First-principles data

At the ωB97M-V/SMD//B3LYP-D4 with no outer waters level, Zn(NH₃)(OH)(H₂O)₃⁺ (aq) (trigonal bipyramidal, spin multiplicity 1) shows an intrinsic atomic orbital partial charge on zinc of 1.54 e, an intrinsic atomic orbital charge on the ammonia ligand of 0.12 e, a q_IAO(OH ligand) of -0.83 e, a mean q_IAO per H₂O ligand of 0.05 e and a charge of the most positive hydrogen atom in the intrinsic atomic orbital basis of 0.436 e. According to ωB97M-V/SMD//B3LYP-D4 with no outer waters, aqueous [Zn(H2PO4)2(H2O)3] (trigonal bipyramidal, singlet, ligand bound by 2 phosphoryl O, protonated at phosphoryl O ×4; ligand, in any protonation state: phosphate) has an intrinsic atomic orbital partial charge on zinc of 1.57 e, an IAO fragment charge averaged over the H₂PO₄ ligands of -0.86 e, a mean q_IAO per H₂O ligand of 0.05 e and a charge of the most positive hydrogen atom in the intrinsic atomic orbital basis of 0.441 e. At the ωB97M-V/SMD//B3LYP-D4 with no outer waters level, [Zn(C₃H₄N₂)(H₂O)₅]2+ in water (octahedral, singlet, ligand bound by 1 ring N, protonated at ring N; ligand, in any protonation state: pyrazole) shows an intrinsic atomic orbital partial charge on zinc of 1.56 e, an intrinsic atomic orbital charge on the pyrazole ligand of 0.09 e, a mean q_IAO per H₂O ligand of 0.07 e and a charge of the most positive hydrogen atom in the intrinsic atomic orbital basis of 0.435 e. At the ωB97M-V/SMD//B3LYP-D4 with no outer waters level, Zn(CH₃O₃S)(H₂O)₅⁺ (aq) (octahedral, singlet, ligand bound by 1 sulfuryl O; ligand, in any protonation state: methanesulfonate) shows an intrinsic atomic orbital partial charge on zinc of 1.57 e, an intrinsic atomic orbital charge on the methanesulfonate ligand of -0.81 e, a mean q_IAO per H₂O ligand of 0.05 e and a charge of the most positive hydrogen atom in the intrinsic atomic orbital basis of 0.436 e. At the ωB97M-V/SMD//B3LYP-D4 with no outer waters level, ZnI(H₂O)₅⁺ (aq) (octahedral, S = 0) shows an intrinsic atomic orbital partial charge on zinc of 1.50 e, an intrinsic atomic orbital (IAO) partial charge of the I ligand of -0.79 e, a mean q_IAO per H₂O ligand of 0.06 e and a charge of the most positive hydrogen atom in the intrinsic atomic orbital basis of 0.432 e. According to ωB97M-V/SMD//B3LYP-D4 with no outer waters, [Zn(C₃H₃NS)(H₂O)₅]2+ in water (octahedral, singlet, ligand bound by 1 ring N; ligand, in any protonation state: thiazole) has an intrinsic atomic orbital partial charge on zinc of 1.56 e, an intrinsic atomic orbital charge on the thiazole ligand of 0.10 e, a mean q_IAO per H₂O ligand of 0.07 e and a charge of the most positive hydrogen atom in the intrinsic atomic orbital basis of 0.434 e.